DFT results

compound & method & remark & hopping activation energy on the upper side of the step, on the terrace [eV] & diffusion barrier for hopping along the lower step edge [eV] & E$_{a}$ for step descent by hopping (initial state at the upper step edge) [eV] & ES barrier for descent by hopping, E$_{saddle}$(step) − E$_{saddle}$(terrace) [eV] & step-descent barrier by exchange, from the upper step edge [eV] & E$_{ES}$ (exchange), descent saddle relative to terrace saddle [eV] \\
\hline
lone Hf adatom at a step of Cu(100) whose edge runs along a close-packed row & GGA-PBEsol & the same calculation in r2SCAN+rVV10 missed its lab check on barriers; the adatom is metastable, as it's lower once it enters or rearranges the surface & 0.626 & 0.351 & 1.454 & 1.050 & 0.289 & -0.115 \\
one Ti adatom at the triangular-microfaceted B step of the Ag(111) surface & RPBE & the same calculation in r2SCAN+rVV10 missed its lab check on barriers; the adatom is metastable, as it's lower once it enters or rearranges the surface & 0.025 & 0.233 & 0.558 & 0.535 & 0.003 & -0.020 \\
single manganese adatom at an A-type step, with its square microfacet, on Pd(111) & r²SCAN+rVV10 & this method missed its lab check on barriers; the slab's magnetism may be an artefact & 0.103 & 0.378 & 0.575 & 0.636 & 0.309 & 0.370 \\
single antimony adatom at an A-type step, with its square microfacet, on Au(111) & RPBE & the same calculation in r2SCAN+rVV10 missed its lab check on barriers & 0.123 & 0.544 & 0.452 & 0.107 & 0.113 & -0.233 \\